Calculated properties

[r2SCAN+rVV10] AlRuCl6 in R-3m, -1% [0001] uniaxial strain (remark: not the ground state; doubtful: the run may have ended in a false, metastable or unconverged electronic or spin state): theoretical Eg = 0.00 eV
[PBEsol] Ti2Ge in I4/mcm: volume = 15.8 Å3/atom
[PBEsol] SrBa2SO6 in Fm-3m, at 4.5 GPa (remark: without LO-TO splitting): highest optical phonon frequency at Γ = 773 cm-1
[BLYP] LaCo2Ga5 in Immm: formation energy from the elements = -0.33 eV atom⁻¹
[PBEsol] CrHfSi2C4 in P3m1, same cell size and shape as HfMoSi2C4: magnetic moment per atom = 0.23 μ_B/atom
[PBEsol] MgBaTe2 in R-3m: εs = 17.1
[PBEsol+U] NiPtF6 in R-3, -0.75% biaxial strain in the (10-10) plane: max. atomic spin moment ms = 1.793 Bohr magnetons
[HISS] Au2CrO2 in P-3m1, +1% biaxial strain in the (0001) plane, other dimensions held: theoretical Eg = 0.00 eV
[HSE06] zinc gallium selenide in P-42m, same cell size and shape as ZnIn2Se4: theoretical Eg = 1.55 eV; vs experimental value: unstrained ZnGa2Se4 (phase not stated): band gap = 2.2 eV (298 K, approximate value)
[r2SCAN] AuRb4Br3 in Cmmm, same cell size and shape as Cs4AuBr3 (remark: without LO-TO splitting): highest optical phonon frequency at Γ = 76 cm-1
[PBEsol] Sn2Cs2Br5Cl in Pmc21: orientationally averaged electronic relative permittivity εr,∞ = 4.196, orientationally averaged refractive index in the long-wavelength limit = 2.049
[r2SCAN+rVV10] Co3NCl2I in Pm: min. optical phonon freq. at Γ (imag. as negative) = 74.38 cm-1
[r2SCAN] Ga3P2As in Pmn21: formation energy from the elements = -0.49 eV atom⁻¹
[G0W0+BSE] h-BN in P63/mmc, +3.6% uniaxial strain along [1-100], other dimensions held: lowest direct exciton binding energy = 0.766 eV, excitation energy of the lowest-lying bright excitonic state = 5.933 eV, 589 nm refractive index with excitonic contributions included = 2.088; vs experimental value: unstrained BN (hexagonal, P63/mmc): exciton binding energy = 130 meV, refractive index = 1.8
[LDA (VWN)] InKS2 in I-4m2: theoretical Eg (direct) = 1.445 eV
[BLYP] Ga2Au2LaSr in P-3m1: volume = 26.7 Å3/atom
[PBEsol] Co5AlTa2 in C222, [100] axis strained by +2.4%, remaining dimensions unchanged: magnetic moment per atom = 0.24 μ_B/atom
[r2SCAN+D3(BJ)-ATM] WMg2O5 in Cmcm: formation energy from the elements = -2.68 eV atom⁻¹
[HSE06] Al5GaP5As in Cm: theoretical Eg (direct) = 2.546 eV
[rev-vdW-DF2] Ta4Ti2CN5 in P3m1: density of states N(E) averaged over approximately EF ± 0.4 eV = 0.446 states/eV per atom, spin polarisation near the Fermi level = 5.10 %, max. atomic spin moment ms = 0.486 Bohr magnetons
[r2SCAN-L] low cristobalite (silica), +1% [001] uniaxial strain: strain energy Es = -0.244 meV per atom, σ (uniaxial, tension positive) = 0.455 GPa
[HSE06] GaAlBaO4 in P1: G_VRH = 39.57 GPa, Hill Young's modulus EH = 102.2 GPa, maximum phonon frequency at Γ (simulation cell) = 884.0 cm-1, Hill-averaged Poisson ratio = 0.291, aggregate compressional wave velocity VP = 5.418 km/s, vt (polycrystal) = 2.940 km/s
[PET-MAD-S 1.6 (machine-learned potential)] TiCu2Ga in P4/mmm: formation energy from the elements = -0.17 eV atom⁻¹
[PET-OMat-S (machine-learned potential)] RhIrLa in Imma: volume = 19.2 Å3/atom